| Compound | Theory | Remark | Result |
|---|---|---|---|
| B1 ZnO | r2SCAN+D3(BJ) | doubtful: it includes the strain energy of another functional's geometry | energy relative to the wurtzite structure 91.18 meV/atom |
| 2H-Ag | DFT (PBEsol) | - | density of states within about 0.2 eV of the Fermi level 0.289 states/eV per atom; mean Fermi velocity 12.95 10⁵ m/s |